[SevenNet-l3i5 (machine-learned potential)] intermetallic TiAu2 (I4/mmm), Y incorporated on the Ti sublattice, 1/9 substitution: substitution energy = -0.83 eV